m-zirconium(IV) oxide, niobium–gallium defect pair (Nb_Zr–Ga_Zr), charge +1, spin 1/2, about C1 symmetry, nucleus: Ga with 6 O at 1.91 to 2.15 Å, part of the defect, 2.15 Å from the atom with the most spin
functional: DD-PBE0 on HSE06 geometries
remark: a lower, rearranged state exists; the isotropic part lacks core polarization
gallium-69 contact hyperfine constant: -43.5 MHz
b(⁶⁹Ga) (axial hf term, A∥ = a + 2b): -0.72 MHz

Zn-doped antipolar orthorhombic Pbca ZrO2 with 3.12% Zn on the cation sites and 1.56% charge-compensating O vacancies on the O sites, coherent with the (001) plane of the polar phase at +2% biaxial strain, in its own most stable orientation, one SQS supercell (Zr31ZnO63)
functional: r2SCAN
remark: not checked against measurements
shortest cell edge in the pseudocubic setting: 4.966 angstrom
length of the middle pseudocubic axis: 5.171 angstrom
longest pseudocubic axis: 5.386 angstrom

H adatom on Ir(211) precovered with 8.2 CH3 per nm², in-plane cell area 1.09 nm²
functional: rev-vdW-DF2
remark: this method missed its lab check on clean surfaces
formation energy relative to H2(g): -0.42 eV
adsorption energy penalty vs. the clean surface (positive = weaker binding): 0.35 eV

reaction Ru(C2H5)Cp(CO)2* → Ru(C2H5)(CO)2* + (Cp)* on Ru(10-15) precovered with 8.9 O per nm², in-plane cell area 1.69 nm²
functional: harmonic transition-state theory on r2SCAN+rVV10//rev-vdW-DF2
remark: the same calculation in rev-vdW-DF2 missed its lab check on clean surfaces' barriers; the layer rearranges into a higher form than its reference, and a lower one may exist; the layer has a lower arrangement that the search missed; the search may have missed a lower arrangement of the layer; DFT didn't follow the whole path; may be too fast, as any rise to the separated fragments isn't counted
log10 of the forward rate coefficient in s⁻¹ at 200 °C: -3.7
log10 of the forward rate coefficient in s⁻¹ at 300 °C: -0.8
log10 of the forward rate coefficient in s⁻¹ at 400 °C: 1.3

reaction MoI4* + H* → MoI3* + HI* on Mo(110) precovered with 10.7 H per nm², in-plane cell area 1.12 nm²
functional: r2SCAN+rVV10//rev-vdW-DF2
remark: the same calculation in rev-vdW-DF2 missed its lab check on clean surfaces' barriers; it may split as it lands; the barrier may be too high, as the path starts above the reactants' lowest state; close to its periodic image, so may depend on the cell's size; only an estimate, as no saddle converged
activation energy relative to the separately adsorbed reactants: 2.63 eV

monoclinic HfO2 in P21/c, F on O's site next to La on Hf's site, charge -1, spin 1/2, on the O site with 3 Hf at a mean 2.08 Å, about C1 symmetry, nucleus: O with 4 Hf at 2.12 to 2.29 Å, 2.12 Å from the atom with the most spin
functional: r2SCAN on HSE06 geometries
remark: this charge is never the stable one
quadrupolar coupling constant χ of oxygen-17: 0.31 MHz
Voronoi spin population of the atom: 0.085 electrons

amorphous SiO2 with 4.1 OH per nm², etch step (*O)3SiF + CF4(g) → (*O)2SiF2 + *OCF3 (CF4 breaking the Si-O back bond), at the Si that starts bonded to F at 1.58, O at 1.60, O at 1.61 and O at 1.63 Å, whose 1.63 Å bond breaks, 1.45 nm² cell
functional: rev-vdW-DF2//r2SCAN+rVV10
remark: r2SCAN+rVV10 missed its lab check on barriers; one patch of a glass that a learned potential made; one site of one small amorphous model; the reference surface relaxed to a lower form; the surface is metastable, as it has a lower form
activation barrier relative to the adsorbed reactants: 2.88 eV
energy of the transition state with respect to the infinitely separated reactants: 2.60 eV
reverse activation barrier: 4.00 eV
overall activation energy (maximum energy increase from any state to any subsequent state): 2.88 eV

hexagonal lanthanum sesquioxide, manganese replacing lanthanum, charge -1, spin 5/2, about C3v symmetry, nucleus: O with 1 Mn at 2.15 Å and 3 La at 2.33 Å, 2.15 Å from the atom with the most spin
functional: HSE06
smallest-magnitude principal value of the ¹⁷O hyperfine tensor: -6.27 MHz
¹⁷O principal hyperfine coupling constant (middle by magnitude): -6.27 MHz
¹⁷O HFC principal value Aii (greatest in magnitude): -9.74 MHz
core-polarization contribution to the ¹⁷O isotropic hyperfine coupling constant: 1.47 MHz

S absorbed interstitially beneath the Al-terminated (110) surface of γ-phase TiAl, indices of the four-atom cell, 1.5 S atoms/nm², most stable site 2.15 to 5 Å deep
functional: rev-vdW-DF2
remark: metastable, as a structure with a displaced host atom lies lower
maximum displacement of the host atoms: 0.39 angstrom
energy penalty for host lattice deformation: 1.98 eV

the aqueous oxidation of the Si-Si bond of SiF2-Si on an edge of a ten-atom cage cut from silicon and capped with H, as on a (100) face (a cluster model of silicon) by H2O2 with F⁻, 3 further explicit waters, etchant at 1 mol/L, its parts already together, multistep oxidation
functional: PBE0-D3(BJ)/SMD//B3LYP-D4
remark: this method missed its lab check
Gibbs free energy of the reactant complex relative to the separated reactants at 25 °C: 17.8 kJ/mol
Gibbs free energy of the first transition state (Si-F bond formation) relative to the separated reactants at 25 °C: 22.0 kJ/mol
G_rel of the intermediate (adduct, 25 °C, separated reactants as reference): -4.5 kJ/mol
Gibbs energy of the second transition state relative to the separated reactants (2 Si-O bonds form, Si-Si breaks, O-O breaks and 3 H transfers, 25 °C): 48.9 kJ/mol
G_rel of the product complex (25 °C, reference: infinitely separated reactants): -503.3 kJ/mol

β-Si3N4(0001) slab terminated by 6.0 OH and 6.0 NH per square nanometer of surface, Ta atom (in C16H40N4Ta, which has no bond to the surface; bonded to 4 N) of reacted Ta(NtBu)(NEt2)3 (turned into C16H40N4Ta (with H from the slab, with no bond to the surface)), areal coverage of 0.67 per square nanometer
functional: PBEsol ΔSCF on r2SCAN+rVV10 geometries
remark: its lab check passed, but had no case like this; the surface is metastable, as it has a lower form; its calibration, in a metal, may not carry over; other products may be lower; less sure for a transition metal in a compound
binding energy Eb of the tantalum 4f7/2 level with respect to the vacuum level of the surface without adsorbates (calibrated to one measured line): 29.73 eV

Cu substituting for Rh at the coincidence interface of RhAl(110) with O-terminated α-quartz SiO2(0001), one solute atom per 1.25 nm², matched at 10:6 surface cells, rotated by 0°, SiO2 strained by 0.9% and -1.1%
functional: PBEsol
remark: the same calculation in r2SCAN missed its lab check; an idealized interface, with no sites tried inside the SiO2; the partner has distorted; the conductor would break within itself first; the fracture surfaces are metastable; the bare oxygen-rich face may have a lower form
Rice-Wang strengthening energy per solute atom (positive = strengthening, negative = embrittling), solute remaining on the RhAl surface: 0.39 eV

the reaction SiCl4* → SiCl3* + Cl* on Co/Si-terminated CoSi(100) precovered with 3.4 CO per nm², 1.17 nm² cell
functional: harmonic transition-state theory on r2SCAN+rVV10//rev-vdW-DF2
remark: the same calculation in rev-vdW-DF2 missed its lab check on clean surfaces' barriers; DFT didn't follow the whole path; the slab's lower magnetic state isn't used; may be too fast, as any rise to the separated fragments isn't counted
log10 of the forward rate coefficient in s⁻¹ at 200 °C: 6.8
log10 of the forward rate coefficient in s⁻¹ at 300 °C: 7.8
log10 of the forward rate coefficient in s⁻¹ at 400 °C: 8.5

a-In–Ga–Zn–O with cation ratio In:Ga:Zn = 1:1:2, O atom (bonded to 1 In, 1 Ga and 2 Zn; 3.19 Å from the defect) at an O vacancy holding one H (charge -1; as H on metal; the missing O was bonded to 2 Ga and 1 Zn; nearest metals Ga at 1.5 Å, Ga at 1.7 Å, Zn at 2.1 Å, Zn at 3.2 Å and Zn at 3.4 Å)
functional: LAK on r2SCAN geometries
remark: such values missed their lab check; a learned potential made the glass; metals trap two of the electrons, and in HSE06 such forms are almost never as stable as charge +1
oxygen-17 quadrupolar coupling C_Q: 2.46 MHz

bilayer of GaSe-type GaInSe2 (Se-Ga-In-Se from the bottom) in AbbA CaaC stacking, stacking listed bottom to top, anions in uppercase
functional: rev-vdW-DF2
remark: not checked against measurements
valence band maximum with respect to the top-surface vacuum level: -5.948 eV
CBM energy referenced to the top-surface vacuum level: -5.021 eV

amorphous InGaZnO4 generated with a cooling rate of 3 K/ps, O atom (bonded to 1 In and 3 Ga; to 1 In and 2 Ga without the defect; 3.62 Å from the defect) at interstitial H (charge -1; as a hydroxyl; nearest metals Zn at 2.5 Å, In at 2.6 Å, In at 2.7 Å, In at 2.7 Å and In at 2.7 Å)
functional: r2SCAN
remark: such values missed their lab check; a learned potential made the glass; metals trap two of the electrons, and in HSE06 such forms are almost never as stable as charge +1; includes a lasting rearrangement of the glass
oxygen-17 quadrupolar coupling C_Q: 2.24 MHz
electric field gradient asymmetry parameter: 0.50